Computed values

Task: estimate the DFT-PBEsol result for Ag1 Sb1 Sr1 in P-6m2, no. 187 (remark: doubtful).
Answer: resistivity from phonons at 300 K (in the basal plane) 72.56 μΩ cm and electrons' mean free path at 300 K 8.910 nm